Within GGA-PBE, Sn3C2Ge (I-4m2) (+0.75% uniaxial strain along [110]) is found to have an a-axis length of 3.851 Å, a lattice constant c of 16.42 Å, a crystal density of 6.177 g/cm³, an average nearest-neighbour interatomic distance of 2.317 Å, a minimum distance from Sn to its nearest neighbors of 2.258 Å and a longest Sn–neighbour distance in the first coordination sphere of 2.572 Å.